Relaxed structures from a DFT study of these cases:
- rock-salt MgO with 3 Be for Mg in 16 formula units; one quasi-random cell, stress-free
- wurtzite MgO with 3 Be for Mg in 16 formula units; one quasi-random cell, stress-free
- wurtzite BeO; stress-free

They can include metastable forms, forms that only their symmetry keeps from distorting, and reference structures, such as a clean host or a free molecule. Many lattices were held, and may come from another functional. Learned potentials proposed many of the starting structures, and made any amorphous part.

A crystal, started in the rock salt structure (3 Be, 13 Mg and 16 O atoms), loosely relaxed in PBEsol with the lattice free:
32
Lattice="4.2396 4.1995 4.2024 4.1824 4.1747 -4.1205 -4.2253 4.1604 -4.1777" pbc="T T T"
O -2.077 6.304 -6.163
Mg 2.058 8.323 -6.217
O 2.118 6.278 -6.117
Be 3.796 8.051 -4.398
Mg -0.099 4.212 -4.111
O -2.095 4.361 -4.1
Mg 2.064 6.226 -4.089
O 4.186 6.457 -4.075
O 2.238 8.274 -4.104
Mg 0.11 8.428 -4.12
O 0.022 6.303 -4.041
Mg 4.243 10.428 -2.095
Mg 2.162 4.116 -2.047
O 4.244 4.239 -2.035
Mg -0.032 6.313 -1.985
Mg 4.185 6.351 -1.989
O 0.064 8.407 -2.036
Mg 2.182 8.458 -2.013
O -0.02 4.178 -1.894
O 2.105 6.216 -1.887
O 4.23 8.39 -1.941
O 6.327 6.393 -1.849
Be 1.713 5.823 -0.304
Be 6.04 6.709 -0.249
Mg 2.133 2.219 0.049
O 2.24 4.344 0.021
O 0.26 6.298 0.013
Mg 0.132 8.344 0.033
O 4.526 6.353 0.066
O 6.368 8.296 0.087
Mg 2.119 4.324 2.048
Mg 4.278 6.29 2.092

A crystal, started in the rock salt structure (3 Be, 13 Mg and 16 O atoms), loosely relaxed in PBEsol with the lattice free:
32
Lattice="4.2326 4.2033 4.2151 4.2097 4.1364 -4.1255 -4.2026 4.1064 -4.1483" pbc="T T T"
Mg -0.019 6.181 -6.181
O 0.032 8.214 -6.178
O -2.045 6.117 -6.134
O 2.195 10.265 -5.981
Be 2.552 9.856 -4.395
O 2.163 4.171 -4.149
Mg -2.088 6.148 -4.1
O 0.023 6.18 -4.125
Mg 2.228 6.236 -4.115
O 2.063 8.364 -4.123
O 4.116 10.121 -4.066
Mg 4.238 12.365 -4.046
O 0.053 4.101 -2.113
O 2.168 6.223 -2.091
O 4.336 8.301 -2.13
Mg 0.142 2.064 -2.022
Mg -2.034 4.088 -2.037
Mg 2.115 4.121 -2.048
Mg 0.159 6.138 -2.034
Mg 4.21 6.195 -2.018
O 0.065 8.235 -2.003
Mg 2.168 8.268 -2.046
O 0.081 1.975 0.04
O 2.035 4.115 0.112
Mg 4.19 4.193 0.06
O 4.031 6.244 0.073
O 2.169 8.137 0.099
Mg 4.385 8.288 0.074
Be 0.507 4.47 0.391
Be 2.526 6.564 0.405
O 2.176 6.259 2.009
Mg 2.229 4.127 2.197

A crystal, started in the rock salt structure (3 Be, 13 Mg and 16 O atoms), loosely relaxed in PBEsol with the lattice free:
32
Lattice="4.2098 4.1817 4.1645 4.2007 4.1919 -4.1655 -4.1967 4.1788 -4.1746" pbc="T T T"
O 2.13 6.319 -6.166
Mg -4.096 4.17 -4.161
Mg -0.089 4.242 -4.159
Mg 0.122 8.461 -4.161
O -2.086 4.391 -4.137
O 0.034 6.341 -4.135
Mg 2.076 6.265 -4.15
O 4.188 6.487 -4.077
O 2.247 8.305 -4.09
Be 3.811 8.096 -3.822
O 4.182 8.388 -2.206
Mg 4.23 10.503 -2.166
Mg 0.025 2.195 -2.106
Mg 2.101 4.142 -2.1
Mg -2.032 4.176 -2.069
O 0.02 4.233 -2.133
O 4.249 4.245 -2.081
O 2.135 2.168 -2.008
Mg -0.027 6.285 -2.039
Mg 4.181 6.284 -2.019
Mg 2.083 8.487 -2.019
O 2.101 6.245 -1.914
O 6.321 6.411 -1.929
Be 1.687 5.834 -0.338
Be 6.038 6.725 -0.33
Mg 2.112 2.235 0.023
O 2.218 4.359 -0.015
O 0.23 6.303 -0.02
O 4.519 6.368 -0.023
O 6.35 8.317 -0.033
Mg 2.146 4.332 2.008
O 4.237 4.264 2.098

A crystal, started in the wurtzite structure (3 Be, 13 Mg and 16 O atoms), loosely relaxed in PBEsol with the lattice free:
32
Lattice="6.7484 0.0299 0.0182 0.0371 5.855 4.2801 -0.0148 -5.8155 4.2243" pbc="T T T"
O 6.673 2.013 1.827
Mg 3.233 -1.983 2.141
O 5.211 -1.055 2.138
O 1.419 -0.983 2.11
Mg 1.536 1.036 2.096
O 3.312 1.94 2.103
Mg 5.095 1.03 2.219
Be 6.724 -1.588 2.502
O 1.626 -4.897 4.131
O 5.008 -4.899 4.127
Mg 6.681 -3.835 4.108
O 6.731 -1.844 4.101
O 1.444 1.167 4.101
Mg 3.319 -3.909 4.243
O 3.264 -1.881 4.206
O 0.041 3.604 4.191
Mg 5.001 -0.933 4.292
Mg 1.598 -0.771 4.325
O 5.018 1.031 4.288
Mg 3.252 1.933 4.297
O 3.334 3.917 4.338
Mg 1.582 4.82 4.322
Mg 5.132 4.773 4.323
Be 0.304 2.103 4.723
Mg 5.061 0.99 6.336
O 0.213 1.852 6.328
Mg 6.741 -1.953 6.41
Mg 3.302 -1.88 6.404
O 5.043 -0.997 6.364
O 1.625 -0.73 6.38
O 3.138 1.84 6.398
Be 1.683 0.982 6.719
